Calculated properties

| Compound | Functional | Remark | Adatom hop rate per path along the second-easiest diffusion direction at 25 °C [s⁻¹] | Adatom hop rate per path along the second-easiest diffusion direction at 100 °C [s⁻¹] | Adatom hop rate per path along the second-easiest diffusion direction at 250 °C [s⁻¹] | Adatom hop rate per path along the second-easiest diffusion direction at 400 °C [s⁻¹] |
|---|---|---|---|---|---|---|
| a single Mn adatom on Ir(110) | transition-state theory on PBEsol | the same calculation in r2SCAN+rVV10 missed its lab check on barriers | 1.9e-11 | 8.9e-07 | 0.19 | 170 |
| one adsorbed Ta atom on an W(100) substrate | transition-state theory on RPBE with r2SCAN+rVV10's prefactor | the same calculation in r2SCAN+rVV10 missed its lab check on barriers | 1.5e-18 | 1.8e-12 | 1.6e-05 | 0.11 |